Calculated properties

With a mean-field microkinetic model on r2SCAN+rVV10//rev-vdW-DF2 (worse than guessing on published processes), we obtain for Co(iPr-amd)2/SiH2I2 thermal ALD of CoSi2 on Co/Si-terminated CoSi2(110) (doses: 10 Pa for 2 s then 100 Pa for 10 s, with 5 s purges, iPr-amd: N,N'-diisopropylacetamidinate) (remark: this model missed its lab check; the precursor already loosens a ligand as it lands; the model has no sink for the precursor's carbon, so any that stays limits growth; the precursor may be bound too weakly, as this method favours another spin; no growth of CoSi2, with solid C favoured; that may be false, as this functional puts deposition too far uphill) a net Co growth per cycle at 100 °C of 0.00 atoms/nm², a net Si growth per cycle at 100 °C of 0.0093 atoms/nm², a net Co growth per cycle at 200 °C of 0.00 atoms/nm², a net Si growth per cycle at 200 °C of 0.00 atoms/nm², a net Co growth per cycle at 300 °C of 0.00 atoms/nm² and a net Si growth per cycle at 300 °C of 0.00 atoms/nm².
With a mean-field microkinetic model on rev-vdW-DF2 (worse than guessing on published processes), we obtain for thermal ALD of Co on Co(0001) using CoCl2 and CH3CH(CH3)OH (doses: 10 Pa for 2 s then 100 Pa for 10 s, with 5 s purges) (remark: this model missed its lab check; growth may be false or begin too cold, as the functionals may put it too far downhill; may miss an oxide, with no Hubbard U; by-products leave only because the model's crowding weakens their binding; unlimited, CVD-like growth from an endless supply of gas) a net Co growth per cycle at 300 °C of 0.23 atoms/nm² and a net Co growth per cycle at 400 °C of 9.1 atoms/nm².